DFT results

formula, case, functional, remark, standard Gibbs energy change at 25 °C [kJ mol⁻¹]
"aqueous conversion of [Cu(C4H4O6)(H2O)3] (octahedral, doublet, ligand bound by 1 alcohol OH and 2 carboxyl O, protonated at alcohol O and coordinated alcohol O) to [Cu(C4H4O6)(H2O)5] (octahedral, doublet, ligand bound by 1 carboxyl O, protonated at alcohol O ×2)", "balanced by liquid water; ligand, in any protonation state: L-tartrate", ωB97M-V/SMD//B3LYP-D4 with 12 explicit outer waters and a learned potential's vibrations, not checked against measurements; unsure by about 10 kJ/mol, 22.0